## zinc-blende GaSb (F-43m), interstitial H, charge +1
r²SCAN results
Bader charge of Ga (one atom 4.6 Å from the defect's centre): 0.32 e

## bare (010) β-Ga2O3, surface Ga atom (bonded to H and 3 O; level with the adsorbate-free surface's top heavy atom) beside reacted SiH(NMe2)3 (split into C4H12N2Si (on Ga and O), H (on Ga) and C2H6N (on Ga)), surface concentration Γ = 0.73 nm⁻²
r2SCAN on r2SCAN+rVV10 geometries results
remark: the surface is metastable, as it has a lower form; other products may be lower
Bader charge of Ga (ground state): 1.65 e
Bader charge of Ga (with the core hole, counting its charge): 2.03 e

## clean In0.5Ga0.5As(110), surface Ga atom (bonded to 3 As, and to P of the adsorbate; 0.6 Å below the adsorbate-free surface's top heavy atom) beside intact adsorbed PH3, surface concentration Γ = 0.69 nm⁻²
r2SCAN on r2SCAN+rVV10 geometries results
remark: the alloy is an ordered stand-in
Bader charge of Ga (ground state): 0.69 e
Bader charge of Ga (with the core hole, counting its charge): 0.62 e

## AlN(10-10) with 1 ML of OH on Al and 1 ML of H on N (1 ML = one per top-layer atom of that element), Ga atom (bonded to 3 C, and to O of the surface) of intact adsorbed GaMe3, surface concentration Γ = 1.08 nm⁻²
r2SCAN on r2SCAN+rVV10 geometries results
remark: the surface is metastable, as it has a lower form
Bader charge of Ga (ground state): 1.34 e
Bader charge of Ga (with the core hole, counting its charge): 1.62 e
adsorbate's gain of Bader electrons with the core hole (which overstates the charge transfer): 0.12

## interstitial Ga in amorphous TiB2, inserted into the largest voids, then relaxed, average over sites
r²SCAN results
remark: a learned potential made the glass
Bader charge of Ga (at the easiest hop's saddle): 0.09 e
Bader volume of Ga (at the easiest hop's saddle): 14.0 Å³
magnetic moment of Ga (at the easiest hop's saddle): 0 μB
distance from Ga to its nearest atom (at the easiest hop's saddle): 2.08 Å

## clean (111) surface of palladium, Ga atom (in C2H5Ga; bonded to C, and to 3 Pd of the surface) of reacted GaEt3 (split into C2H5Ga (on Pd) and 2 × C2H5 (on Pd)), surface concentration Γ = 0.95 nm⁻²
r2SCAN on r2SCAN+rVV10 geometries results
remark: other products may be lower
Bader charge of Ga (ground state): 0.88 e
Bader charge of Ga (with the core hole, counting its charge): 0.88 e
adsorbate's gain of Bader electrons with the core hole (which overstates the charge transfer): 0.99

## zinc-blende GaAs (F-43m), Ga on As's site next to Zn on Ga's site, charge -1, atom: Ga with 3 Ga at 2.38 Å and 1 Zn at 3.07 Å, part of the defect
r²SCAN results
Bader charge of Ga (ground state): 0.05 e
change in the Bader charge of Ga (from the perfect crystal): -0.62 e

## CoSi2 (Fm-3m), Ga replacing Co
r²SCAN results
Bader charge of Ga: -0.47 e
magnetic moment of Ga: 0 μB
relaxation volume: 9.4 Å³
shortest Ga-Si distance: 2.48 Å

## diamond-cubic Ge (Fd-3m), Ga on Ge's site next to S on Ge's site, at the measured lattice, charge +1, atom: Ga with 3 Ge at 2.42 Å and 1 S at 2.60 Å, part of the defect
r²SCAN results
Bader charge of Ga (ground state): 0.47 e

## clean GaN(10-10), surface Ga atom (bonded to 3 N, and to N of the adsorbate; level with the adsorbate-free surface's top heavy atom; Ga-N 1.92 to 1.96 Å, Ga-adsorbate N 1.96 Å) beside intact adsorbed Ti(NMe2)4, surface concentration Γ = 1.01 nm⁻²
r2SCAN on r2SCAN+rVV10 geometries results
remark: partly dissociated, with a bond stretched by over 18%
Bader charge of Ga (ground state): 1.62 e
Bader charge of Ga (with the core hole, counting its charge): 1.92 e

## clean α-Al2O3(0001) slab, Ga atom (bonded to 3 Cl, and to 3 O of the surface) of intact adsorbed GaCl3, surface concentration Γ = 0.73 nm⁻²
r2SCAN on r2SCAN+rVV10 geometries results
Bader charge of Ga (ground state): 1.82 e
Bader charge of Ga (with the core hole, counting its charge): 2.11 e
adsorbate's gain of Bader electrons with the core hole (which overstates the charge transfer): 0.35

## amorphous InGaZnO4 with 6.9 OH groups/nm², surface Ga atom (bonded to 4 O, and to O of the adsorbate; 1.0 Å below the adsorbate-free surface's top heavy atom) beside the adsorbed product of the step O-Ti(OiPr)3* + H2O → O-Ti(OH)(OiPr)2* + iPrOH (earlier: Ti(OiPr)4 binds at O-H and loses OiPr as iPrOH), surface concentration Γ = 0.86 nm⁻²
r2SCAN on r2SCAN+rVV10 geometries results
remark: one small patch, and a learned potential made the glass; the surface is metastable, as it has a lower form; the product may have lower forms
Bader charge of Ga (ground state): 1.94 e
Bader charge of Ga (with the core hole, counting its charge): 2.33 e

## TaN (P-6m2), Ga migration by the vacancy mechanism, on N's site, paired with a vacancy of N
r²SCAN results
Bader charge of Ga (in the lowest state): -0.92 e
magnetic moment of Ga (in the lowest state): 0 μB
relaxation volume (in the lowest state): 13.3 Å³
shortest Ga-Ta distance (in the lowest state): 2.34 Å
shortest Ga-N distance (in the lowest state): 2.94 Å

## ZrHfO4 (Pc), complex of Ga replacing Hf and Ga replacing Hf, polar orthorhombic phase, Hf and Zr in alternate (001) planes, charge -2, atom: Ga with 6 O at 1.92 to 2.26 Å, part of the defect
r²SCAN results
Bader charge of Ga (ground state): 1.99 e

## zinc-blende GaP (F-43m), Mg on Ga's site next to a vacancy of P, charge -2
r²SCAN results
Bader charge of Ga (one atom 2.3 Å from the defect's centre): 0.15 e
Bader charge of Ga (one atom 2.5 Å from the defect's centre): 0.49 e
Bader charge of Ga (one atom 2.6 Å from the defect's centre): 0.49 e
Bader charge of P (mean over 3 atoms 3.1 Å from the defect's centre): -1.01 e
Bader charge of P (mean over 2 atoms 3.7 Å from the defect's centre): -0.80 e
Bader charge of P (mean over 2 atoms 3.9 Å from the defect's centre): -0.81 e

## Ta2C (P-3m1), Ga replacing Ta
r²SCAN results
Bader charge of Ga: 0.10 e
magnetic moment of Ga: 0 μB
relaxation volume: -1.1 Å³
shortest Ga-C distance: 2.45 Å
shortest Ga-Ta distance: 2.79 Å

## NbN (P-6m2), interstitial Ga (Ga_i) diffusion
r²SCAN results
Bader charge of Ga (at the transition state): 0.70 e
magnetic moment of Ga (at the transition state): 0 μB
relaxation volume (at the transition state): 23.9 Å³
shortest Ga-N distance (at the transition state): 1.85 Å
shortest Ga-Nb distance (at the transition state): 2.23 Å